At the DFT-r2SCAN level, SrMnGe$_2$ (P2$_1$/m, monoclinic) shows a logarithmic volume derivative of the magnetic moment of 0.52 and a bulk modulus −V(∂P/∂V) of 54.4 GPa.

At the DFT-r2SCAN level, V$_2$Ga (Cmcm, orthorhombic) shows a logarithmic volume derivative of the magnetic moment of 10.4 and a bulk modulus −V(∂P/∂V) of 141 GPa.

At the DFT-r2SCAN level, EuGa (C2/m) shows a logarithmic volume derivative of the magnetic moment of 0.06 and a bulk modulus −V(∂P/∂V) of 36.3 GPa.

At the DFT-r2SCAN level, Sc2HfGa2 (P4/mbm) shows a logarithmic volume derivative of the magnetic moment of -0.04 and a bulk modulus −V(∂P/∂V) of 92.7 GPa.

According to DFT-r2SCAN, MnPd$_5$In$_2$ (Fmmm, orthorhombic) has a logarithmic volume derivative of the magnetic moment of 0.22 and a bulk modulus −V(∂P/∂V) of 144 GPa.

According to DFT-r2SCAN, MnCu$_6$Al (P-6m2, hexagonal) has a logarithmic volume derivative of the magnetic moment of 0.37 and a bulk modulus −V(∂P/∂V) of 144 GPa.

At the DFT-r2SCAN level, double perovskite barium magnesium rhenium oxide shows a logarithmic volume derivative of the magnetic moment of 0.07 and a bulk modulus −V(∂P/∂V) of 136 GPa.

At the DFT-r2SCAN level, MgCoRuSn (F-43m, cubic) shows a logarithmic volume derivative of the magnetic moment of 2.24 and a bulk modulus −V(∂P/∂V) of 135 GPa.

At the DFT-r2SCAN level, CaCu$_6$O$_8$ (Fm-3m, cubic) shows a logarithmic volume derivative of the magnetic moment of 0.52 and a bulk modulus −V(∂P/∂V) of 140 GPa.

At the DFT-r2SCAN level, W$_3$Mn$_8$Al (P3m1, trigonal) shows a logarithmic volume derivative of the magnetic moment of 2.65 and a bulk modulus −V(∂P/∂V) of 121 GPa.

According to DFT-r2SCAN, TiVMn$_2$As$_4$ (P2/m, monoclinic) has a logarithmic volume derivative of the magnetic moment of 1.21 and a bulk modulus −V(∂P/∂V) of 86.5 GPa.

According to DFT-r2SCAN, TiCo$_2$Cu (P4/mmm, tetragonal) has a logarithmic volume derivative of the magnetic moment of 2.64 and a bulk modulus −V(∂P/∂V) of 187 GPa.

According to r2SCAN+U, Co$_2$ScSbO$_6$ (R3, rhombohedral) has a logarithmic volume derivative of the magnetic moment of 0.08 and a bulk modulus −V(∂P/∂V) of 188 GPa.

At the r2SCAN+rVV10 level, Y$_6$NiSb$_2$ (P-62m, hexagonal) shows a logarithmic volume derivative of the magnetic moment of 0.23 and a bulk modulus −V(∂P/∂V) of 66.0 GPa.

At the DFT-r2SCAN level, Ag$_3$CrS$_4$ (I-42m, tetragonal) shows a logarithmic volume derivative of the magnetic moment of 1.22 and a bulk modulus −V(∂P/∂V) of 63.1 GPa.

At the DFT-r2SCAN level, Ba$_3$Mg$_4$In$_4$ (Immm, orthorhombic) shows a logarithmic volume derivative of the magnetic moment of 0.14 and a bulk modulus −V(∂P/∂V) of 31.1 GPa.

According to DFT-r2SCAN, Y$_2$Co$_3$NiP$_4$ (P-4m2, tetragonal) has a logarithmic volume derivative of the magnetic moment of 1.50 and a bulk modulus −V(∂P/∂V) of 162 GPa.

According to DFT-r2SCAN, Heusler Co$_2$FeGe (Fm-3m, cubic) has a logarithmic volume derivative of the magnetic moment of 0.23 and a bulk modulus −V(∂P/∂V) of 210 GPa.

According to DFT-r2SCAN, Ta$_5$Mo$_4$Fe (P4/mmm, tetragonal) has a logarithmic volume derivative of the magnetic moment of 3.18 and a bulk modulus −V(∂P/∂V) of 232 GPa.

At the DFT-r2SCAN level, Co$_2$CuAl$_3$ (P4/mmm, tetragonal) shows a logarithmic volume derivative of the magnetic moment of 3.19 and a bulk modulus −V(∂P/∂V) of 159 GPa.

At the DFT-r2SCAN level, TiTaZn$_4$ (F-43m, cubic) shows a logarithmic volume derivative of the magnetic moment of 1.61 and a bulk modulus −V(∂P/∂V) of 141 GPa.

According to DFT-r2SCAN, TiNbPd$_6$ (P4/mmm, tetragonal) has a logarithmic volume derivative of the magnetic moment of 1.55 and a bulk modulus −V(∂P/∂V) of 200 GPa.

According to DFT-r2SCAN, LaCr$_2$B$_6$ (Immm, orthorhombic) has a logarithmic volume derivative of the magnetic moment of 4.65 and a bulk modulus −V(∂P/∂V) of 191 GPa.

At the DFT-r2SCAN level, MnCo$_5$ (Cmmm, orthorhombic) shows a logarithmic volume derivative of the magnetic moment of 0.44 and a bulk modulus −V(∂P/∂V) of 187 GPa.